| Crystal | Symmetry | System | Theory | Remark | Result |
|---|---|---|---|---|---|
| Pca2₁ Hf₀.₅Zr₀.₅O₂ with 6.25% Ti on the cation sites | - | clamped to the polar phase's (001) plane at +1% biaxial strain, in its own lowest orientation, one quasi-random Hf15Zr15Ti2O64 cell | r2SCAN+rVV10 | - | average effective coordination number of O 3.3; average length of bonds to O 2.127 Å |
| Si | P63/mmc | C on Si's site at the I3 (T2) stacking fault on (0001), charge 0 | PBEsol on rescaled r2SCAN geometries (VASP) | not checked against measurements | ΔE_seg (site adjacent to the fault plane, nearest position, negative = segregation favored) -0.018 eV; minimum segregation energy among sites near the fault, negative if attractive -0.042 eV |
| amorphous InGaZnO_x (In/Ga/Zn molar ratio 4/2/3) | - | O atom (bonded to 2 In and 2 Zn; 3.63 Å from the defect) at interstitial H (charge -1; as a hydroxyl; nearest metals Zn at 2.4 Å, In at 2.6 Å, In at 2.6 Å, In at 3.0 Å and In at 3.0 Å) | r2SCAN | such values missed their lab check; a learned potential made the glass; it may ionize in a larger cell; metals trap two of the electrons, and in HSE06 such forms are almost never as stable as charge +1; includes a lasting rearrangement of the glass; the sign means little, as η is near 1 | nuclear quadrupole coupling constant C_Q of ¹⁷O 1.70 MHz; asymmetry ηQ of the quadrupole coupling tensor 0.92 |
| gaseous WSF2 | - | name: difluorosulfidotungsten | binary-encounter-Bethe (BEB) theory on Hartree-Fock orbitals with an ωB97M-V threshold | not checked against measurements; Hartree-Fock's electronic state may differ from DFT's | 70 eV total electron ionisation (EI) cross-section 9.60 Å²; 100 eV total electron ionisation (EI) cross-section 9.51 Å²; 200 eV total electron ionisation (EI) cross-section 7.86 Å²; 500 eV total electron ionisation (EI) cross-section 4.82 Å²; 1000 eV total electron ionisation (EI) cross-section 2.98 Å² |
| monoclinic indium gallium zinc oxide | P2/m, monoclinic | hydrogen interstitial defect, Ga and Zn ordered in rows, charge +1, atom: O with 1 H at 0.97 Å, 1 Ga at 1.94 Å and 2 Zn at 2.08 to 2.09 Å, 1.0 Å from the defect | PBEsol ΔSCF on r2SCAN geometries | such values missed their lab check | O 1s BE shift referenced to the same crystallographic site in the pristine host 2.10 eV; O 1s XPS chemical shift vs. the mean of all oxygen sites in the defect-free crystal 2.19 eV |
| aluminium nitride | - | lithium incorporated on the aluminum sublattice, in its lowest form at each charge | DD-r2SCAN | not checked against measurements | minimum eigenvalue of the elastic dipole tensor P(q = -2), electron chemical potential at the VBM (positive for a defect that expands the host) -8.2 eV; intermediate principal double-force moment of the defect (elastic dipole, positive = expansive), charge -2, Fermi level at the top of the valence band 13.8 eV; P1 in the -2 charge state for EF = Ev (elastic dipole principal values ordered P1 ≥ P2 ≥ P3, positive for dilatation of the crystal) 13.8 eV |
| Ge–H bond scission by HF₂⁻(aq) in the GeH(GeH₃)₂-H cluster model of germanium | - | 4 further explicit waters, etchant at 1 mol/L, direct path with no adduct | ωB97M-V/SMD//B3LYP-D4 | this method missed its lab check; ωB97M-V's barriers for Ge and SiGe are far above those from measured etch rates | ΔG‡ component at 25 °C from the electronic energy in vacuum 71.9 kJ mol⁻¹; implicit solvation contribution to the free energy barrier at 25 °C 14.7 kJ mol⁻¹; ZPE part of the Gibbs barrier (25 °C) -2.8 kJ mol⁻¹; thermal enthalpy contribution to the Gibbs free energy of activation at 25 °C 4.6 kJ mol⁻¹; −TΔ‡S (25 °C) 44.6 kJ mol⁻¹ |
| gaseous PtO2 | - | name: platinum dioxide | CCSD(T)//ωB97X-D3(BJ) | not checked against measurements | first vertical ionization energy 11.96 eV; vertical first electron affinity 2.20 eV; EA_adiab 2.55 eV; anion vertical detachment energy 3.17 eV |